GFN1-xTB (tight binding) predicts that ordered In0.25Al0.75P0.25As0.75 (Pm, No. 6) ([001] axis strained uniaxially by -2.4%) has a volume per atom of 22.3 Å3/atom.
WC gives ReCl6 (R-3) a net spin moment of 0.14 Bohr magnetons per atom.